Formula, Space group, Case, Theory, Mean distance to the nearest neighbour [Å], Distance between the film's outermost nuclei [Å], Shortest distance between two atoms [Å]
B2PSb, P3m1, "(11-20) surface, 6.9 Å film", DFT-PBE, 1.991, 5.985, 1.862
cubic GeTe(100), -, thickness t = 12.0 Å, DFT (LDA), 2.735, 8.879, 2.719
RuCuAl, F-43m, "(110) surface, 6.0 Å film", DFT-r2SCAN, 2.420, 5.052, 2.294
tetragonal HfZrN2(110), P4/mmm, thickness t = 9.1 Å, DFT-PBE, 2.216, 7.013, 2.135